Simulation summary

Crystal	Space group	System	Method	Remark	Mass-weighted lattice relaxation ΔQ between the +1 and 0 charge states [amu^½ Å]	Largest single-atom relaxation between charge states +1 and 0 [Å]
alpha-quartz GeO2	P3_121	Y_Ge defect, total spin moment of 2 μB in the +1 charge state and 1 μB in the 0 charge state	r2SCAN meta-GGA	it has rearranged away from the named sites; the same atoms are lower as another defect; the spin is unsure	7.88	0.52